Simulation summary

We ran PET-MAD-S 1.6 (machine-learned potential) on In2TeSe in R-3m and found that its bulk modulus K is 46 GPa. We ran HSE06 on SnGe2SiS8 in P2, No. 3 and found that its bulk modulus K is 21 GPa. We ran PBEsol on Cs2MnI6 (cesium manganese iodide) in Fm-3m, No. 225 and found that its bulk modulus K is 12 GPa. We ran SevenNet-l3i5 (machine-learned potential) on intermetallic YSc4Hf in Amm2, No. 38 and found that its bulk modulus K is 57 GPa. We ran PBEsol on Sc4In3AlN8 in R3m and found that its bulk modulus K is 204 GPa. We ran r²SCAN on intermetallic Y2FeAl5Ga in I4mm, No. 107 (remark: doubtful) and found that its bulk modulus K is 86 GPa. When intermetallic Y3Pd2Al7 in R-3m, No. 166 is calculated with PET-MAD-S 1.6 (machine-learned potential), the bulk modulus K is 86 GPa. We ran MACE-MPA-0 (machine-learned potential) on In5As2Sb3 in Imm2, No. 44 and found that its bulk modulus K is 43 GPa. We ran PBEsol on Mg4La4ZnCd3In4 in P-43m and found that its bulk modulus K is 55 GPa. We ran Stillinger-Weber (force field) on Cd3Zn2TeSe4 in Cm, No. 8 and found that its bulk modulus K is 57 GPa. When Ag2Zn4AlGaSe8 in Amm2, No. 38 is calculated with PET-MAD-S 1.6 (machine-learned potential), the bulk modulus K is 58 GPa. We ran SevenNet-l3i5 (machine-learned potential) on Ba2ZnAgPb2 in C2/m and found that its bulk modulus K is 33 GPa. We ran MACE-MPA-0 (machine-learned potential) on TiCo4Ge6 (titanium cobalt germanide) in I-42m, No. 121 and found that its bulk modulus K is 153 GPa. We ran PET-OMat-S (machine-learned potential) on intermetallic DyTi2InGa3 in Fmm2, No. 42 and found that its bulk modulus K is 86 GPa. When Ba5CaMg4 in P4/mmm is calculated with PBEsol, the bulk modulus K is 16 GPa. When CaRh3Ge2 (calcium rhodium germanide) in P6/mmm, No. 191 is calculated with HSEsol, the bulk modulus K is 164 GPa. When YBiO4 (yttrium bismuth oxide) in C2/c, No. 15 is calculated with PBEsol, the bulk modulus K is 136 GPa. When Ca6SeTeS4 in C2, No. 5 is calculated with PET-OMat-S (machine-learned potential), the bulk modulus K is 50 GPa. When LaPtGe2 (lanthanum platinum germanide) in Cmcm, No. 63 is calculated with r²SCAN, the bulk modulus K is 106 GPa. We ran PBEsol on TaW2Mo2Si10 (tantalum tungsten molybdenum silicide) in I4/mmm, No. 139 and found that its bulk modulus K is 219 GPa. We ran SevenNet-l3i5 (machine-learned potential) on LaFe2PN in Cmcm and found that its bulk modulus K is 130 GPa. When CsCdBiBr6 in P312 is calculated with PET-OMAD-S (machine-learned potential), the bulk modulus K is 12 GPa. We ran PET-OMat-S (machine-learned potential) on Ga2ScIn3N6 (gallium scandium indium nitride) in P1, No. 1 and found that its bulk modulus K is 134 GPa. We ran SevenNet-l3i5 (machine-learned potential) on AgAuCu2F12 (silver gold copper fluoride) in C2, No. 5 and found that its bulk modulus K is 46 GPa.